First-principles data

Calculations on an adsorbed Ru monomer on a pseudomorphic Nb double layer on W(110) with RPBE (remark: the same calculation in r2SCAN+rVV10 missed its lab check on metal adatoms; the added element's arrangement is assumed) yield an adsorption energy from the free atom (negative if bound) of -5.483 eV.
Calculations on a single Cu adatom on Rh(111) with a quarter monolayer of C with RPBE (remark: the same calculation in r2SCAN+rVV10 missed its lab check on metal adatoms; the added element's arrangement is assumed) yield an adsorption energy from the free atom (negative if bound) of -2.660 eV.
With r²SCAN+rVV10, we obtain for a ruthenium adatom on iridium (111) (remark: this method missed its lab check on metal adatoms; functionals disagree on its spin) an adsorption energy from the free atom (negative if bound) of -4.949 eV.
With RPBE, we obtain for a single Cu adatom on Co(0001) with Pt in a quarter of its top layer (remark: the same calculation in r2SCAN+rVV10 missed its lab check on metal adatoms; the added element's arrangement is assumed) an adsorption energy from the free atom (negative if bound) of -2.468 eV.